Calculations on gaseous OsCp⁻ (triplet, anion of: (cyclopentadienyl)osmium) with ωB97M-V//ωB97X-D3(BJ) (remark: the singlet is spin-contaminated, so the true gap is probably about twice this; a ground state's spin is unsure) yield an electronic energy of the singlet relative to the triplet of 0.15 eV.

With B2GP-PLYP-D3(BJ)//ωB97X-D3(BJ), we obtain for gaseous WCl4 (name: tungsten tetrachloride) (remark: the singlet is spin-contaminated, so the true gap is probably about twice this) an electronic energy of the singlet relative to the triplet of 0.33 eV.

Calculations on gaseous BiPh (name: phenylbismuth) with ωB97M-V//ωB97X-D3(BJ) (remark: the singlet is spin-contaminated, so the true gap is probably about twice this) yield an electronic energy of the singlet relative to the triplet of 0.24 eV.

With PBE0-D3(BJ)//ωB97X-D3(BJ), we obtain for gaseous Sn(OMe)⁻ (triplet, anion of: methoxotin) (remark: the singlet is spin-contaminated, so the true gap is probably about twice this) an electronic energy of the singlet relative to the triplet of 0.21 eV.

Calculations on gaseous WOF⁻ (triplet, anion of: fluorooxotungsten) with r2SCAN-D4//ωB97X-D3(BJ) (remark: the singlet is spin-contaminated, so the true gap is probably about twice this; a ground state's spin is unsure) yield an electronic energy of the singlet relative to the triplet of -0.08 eV.

Calculations on gaseous WSCl⁻ (triplet, anion of: chlorosulfidotungsten) with PBE0-D3(BJ)//ωB97X-D3(BJ) (remark: the singlet is spin-contaminated, so the true gap is probably about twice this; a ground state's spin is unsure) yield an electronic energy of the singlet relative to the triplet of 0.27 eV.

With ωB97M-V//ωB97X-D3(BJ), we obtain for gaseous PtI⁺ (triplet, cation of: platinum monoiodide) (remark: the singlet is spin-contaminated, so the true gap is probably about twice this; the ion may have a lower form) an electronic energy of the singlet relative to the triplet of 0.08 eV.

With ωB97M-V//ωB97X-D3(BJ), we obtain for gaseous Ru(NH2)⁻ (triplet, anion of: amidoruthenium) (remark: the singlet is spin-contaminated, so the true gap is probably about twice this; a ground state's spin is unsure; spin-contaminated) an electronic energy of the singlet relative to the triplet of 0.49 eV.